Simulation summary

NaLiRh5CuAu4In20 (Cm), (100) surface
functional: RPBE
oxygen adsorption energy calculated with the RPBE functional: 0.26 eV
CO adsorption energy (RPBE): -1.35 eV
E_ads(O) − E_ads(CO) (RPBE): 1.60 eV

LiRh3Cu4In8 (Pm-3m), (110) facet
functional: RPBE
oxygen adsorption energy calculated with the RPBE functional: 0.09 eV
CO adsorption energy (RPBE): -1.22 eV
E_ads(O) − E_ads(CO) (RPBE): 1.31 eV

Fe7Ga (I4/mmm), (001) facet
functional: RPBE
oxygen adsorption energy calculated with the RPBE functional: -0.65 eV

BiSe (R-3m), (0001) facet
functional: RPBE
oxygen adsorption energy calculated with the RPBE functional: 2.27 eV

ScCoSi (Pnma), (101) facet
functional: RPBE
oxygen adsorption energy calculated with the RPBE functional: -1.84 eV

TaAgAl (P2/m), (001) facet, slab: large
functional: RPBE
oxygen adsorption energy calculated with the RPBE functional: 1.85 eV

CaCr2O4 (Pnma), (100) facet
functional: RPBE
oxygen adsorption energy calculated with the RPBE functional: 0.56 eV
CO adsorption energy (RPBE): -0.56 eV
E_ads(O) − E_ads(CO) (RPBE): 1.12 eV

LaCuPd2S4 (P4_2/mmc), (100) facet
functional: RPBE
oxygen adsorption energy calculated with the RPBE functional: 1.22 eV
CO adsorption energy (RPBE): -1.04 eV
E_ads(O) − E_ads(CO) (RPBE): 2.27 eV

WIr8Tl (Cmmm), (100) facet
functional: RPBE
oxygen adsorption energy calculated with the RPBE functional: 1.43 eV

Pd20Sb7 (R-3), (01-12) facet
functional: RPBE
oxygen adsorption energy calculated with the RPBE functional: 1.67 eV
OOH adsorption energy (RPBE): 3.87 eV
E_ads(O) − E_ads(OOH) (RPBE): -2.20 eV

Gd2Os (I4/mmm), (001) facet
functional: RPBE
oxygen adsorption energy calculated with the RPBE functional: -1.96 eV
nitrogen adsorption energy calculated with the RPBE functional: -1.46 eV
difference in energy of adsorption (N minus O) at the GGA-RPBE level: 0.50 eV

Pd5SnP (P4/mmm), (112) facet
functional: RPBE
oxygen adsorption energy calculated with the RPBE functional: 0.83 eV
OH adsorption energy (RPBE): 0.54 eV
E_ads(O) − E_ads(OH) (RPBE): 0.29 eV